First-principles data

Cu2ZnSiSe2S2 [C2] by r2SCAN+rVV10 -> formation energy from the elements -0.57 eV per atom
ZrOs2 [P63/mmc] by r²SCAN -> formation energy from the elements -0.43 eV per atom